Crystal  Symmetry  Theory  Average interband ε₂ between 800 and 2500 nm
MgCuGa₅  P4/mmm  r2SCAN  62
LaCu₄AsP₂  P4/nmm  r2SCAN  8.8